Formula	Case	Theory	Remark	Infrared intensity (per cell, field normal to the surface) [km/mol]
SiO2 (amorphous, surface OH: 4.1 nm⁻²)	band of the antisymmetric Si-O stretch of O bonded to C and Si (mixed with the skeletal bend at Si bonded to C and three O; one mode per cell) at the reacting site after the step O-H* + SiPh(OMe)3 → O-SiPh(OMe)2* + MeOH, 1.5 nm² cell	rev-vdW-DF2	not checked against measurements; one small patch, and a learned potential made the glass; the product may have lower forms	28
otherwise Cl-passivated Si(001)-(2×1) surface	band of the Si-H stretch of SiH bonded to three Si (one mode per cell) at the reacting site after the step H2Se(g) → SeH* + H* (at the two atoms of one dimer (bare Si and bare Si)), 2.4 nm² cell	DFT (PBEsol)	not checked against measurements; the product may have lower forms	1.6